Calculated properties

Ag2CdVTe4 [I-42m], -1.5% uniaxial strain along [001] by r2SCAN → cell length a 6.381 Å, lattice constant c 12.50 Å, crystal density 5.806 g/cm3, mean nearest-neighbour distance 2.667 Å, distance from vanadium to the closest atom in its first coordination shell 2.586 Å, d_max from V to its first coordination shell 2.586 Å
CdZn4S5 [No. 160] by r2SCAN → cell length a 3.865 Å, lattice constant c 47.88 Å, crystal density 4.296 g/cm3, mean nearest-neighbour distance 2.348 Å
BeZn4SeTe4 [Imm2] by r2SCAN → cell length a 4.191 Å, cell length b 21.09 Å, lattice constant c 5.906 Å, crystal density 5.471 g/cm3, mean nearest-neighbour distance 2.512 Å, distance from tellurium to the closest atom in its first coordination shell 2.453 Å
NbRuRhPt [No. 47] by PBEsol → cell length a 3.796 Å, cell length b 3.862 Å, lattice constant c 3.959 Å, crystal density 14.08 g/cm3, mean nearest-neighbour distance 2.708 Å
TiSi2C3 [No. 156], uniaxial [0001] strain of -1% by r2SCAN → cell length a 3.152 Å, lattice constant c 7.790 Å, crystal density 3.470 g/cm3, mean nearest-neighbour distance 1.903 Å, distance from carbon to the closest atom in its first coordination shell 1.868 Å, d_max from C to its first coordination shell 2.065 Å
WMo3SSe7 [No. 156], at 1.5 GPa by r2SCAN+D3(BJ) → cell length a 3.267 Å, lattice constant c 25.36 Å, crystal density 7.484 g/cm3, mean nearest-neighbour distance 2.500 Å, distance from sulfur to the closest atom in its first coordination shell 2.414 Å, d_max from S to its first coordination shell 2.414 Å
ZrPt2Se5Te [No. 8] by r2SCAN+D3(BJ) → cell length a 6.361 Å, cell length b 11.09 Å, lattice constant c 6.483 Å, crystal density 7.664 g/cm3, mean nearest-neighbour distance 2.544 Å, β angle of the conventional unit cell 107.9 °
Ga2Al2N3P [Cmm2] by r2SCAN → cell length a 6.611 Å, cell length b 6.704 Å, lattice constant c 4.683 Å, crystal density 4.263 g/cm3, mean nearest-neighbour distance 1.994 Å